First-principles data

| Compound | Space group | Theory | Volume [Å³/atom] |
|---|---|---|---|
| Ag5In | P-62m | vdW-DF3-opt1 | 17.6 |